First-principles data

Task: estimate the r²SCAN result for tetragonal V5IrPt4 in No. 123.
Answer: formation enthalpy -0.62 eV atom⁻¹

Task: estimate the r²SCAN+rVV10 result for monoclinic Sr2AlTe4 in No. 11.
Answer: DOS at EF with SOC 0.06 per eV per atom